1. ordered Mg0.25Zn0.75Te (P-43m, #215): PBEsol highest phonon frequency at q = 0 for the cell used in the calculation 276.1 1/cm
2. ordered Ge0.25Sn0.5Si0.25 (Cm, #8): MACE-MPA-0 (machine-learned potential) formation energy from the elements 0.18 eV/atom
3. Ca2AgGa (P4/mmm, #123): HSE06 (remark: doubtful) mean Fermi velocity ⟨vF⟩ 6.187 10⁵ m/s
4. ordered Ti0.25Zr0.75 (Pmm2, #25): WC theoretical band gap Eg 0.00 eV; vs measured: Ti0.25Zr0.75 (alloy, α (hcp), P63/mmc): band gap = 0 eV (a metal, no gap)
5. Mg2Zr2Zn (I4/mmm, #139): MACE-MPA-0 (machine-learned potential) (remark: without LO-TO splitting) top zone-centre optical mode 218 1/cm
6. Cd2SrS3 (Immm, #71): PET-MAD-S 1.6 (machine-learned potential) (remark: without LO-TO splitting) top zone-centre optical mode 280 1/cm
7. WZn2Ag (P4/mmm, #123): HSE06 (remark: without LO-TO splitting) top zone-centre optical mode 208 1/cm
8. CsCl2 (C2/m, #12): HSE06 cell volume per atom 42.9 Å3/atom
9. La2ZnO2 (I4/mmm, #139): LDA near-Fermi-level density of states (DOS, window half-width ≈ 0.2 eV) 0.566 states/eV per atom
10. Ti4CuAgAl6 (C2/m): SevenNet-l3i5 (machine-learned potential) cell volume per atom 15.9 Å3/atom
11. BiSbAlS4Cl (Cm, #8): SevenNet-l3i5+D3(BJ) (machine-learned potential) (remark: without LO-TO splitting) top zone-centre optical mode 328 1/cm
12. RhCu5 (Cmmm, #65): r2SCAN+SOC cell volume per atom 11.9 Å3/atom
13. Nb2W3Mo4 (P-3m1), +0.5% biaxial strain in the (0001) plane: HLE17 near-Fermi-level density of states (DOS, window half-width ≈ 0.2 eV) 0.577 states/eV per atom
14. Co2AlSi2 (P-3m1, #164), -0.75% isotropic strain within the (10-10) plane: HSE06 (remark: without LO-TO splitting) top zone-centre optical mode 456 1/cm
15. RbCrS2 (R3m, #160), -1% isotropic strain within the (10-10) plane: HSE06 cell volume per atom 21.3 Å3/atom
16. CaMnSi2O6 (R-3, #148), -3% axial strain along [11-20] at fixed cross-section: SevenNet-l3i5 (machine-learned potential) (remark: without LO-TO splitting) top zone-centre optical mode 1073 1/cm